Compound & Space group & Case & Functional & Result \\
\hline
vacancy-ordered double perovskite Cs$_2$PbCl$_6$ & Fm-3m & - & HSE06@PBE & calculated direct band gap 2.553 eV \\
monoclinic AlB$_5$N$_6$ & Cm & at 4 GPa & LDA & lattice constant a 13.76 Å; cell length b 2.605 Å; c-axis lattice parameter 4.285 Å; crystal density 3.570 g/cm³; average distance from each atom to its closest neighbor 1.562 Å; smallest first-neighbour distance of nitrogen 1.484 Å \\
monoclinic CdHg$_2$Zn$_5$Te$_8$ & Pm & - & RPBE & calculated direct band gap 0.795 eV \\
Ba3SnS5 & I4/mcm & - & PBEsol & reciprocal of the direction-averaged inverse hole effective mass 0.736 mₑ \\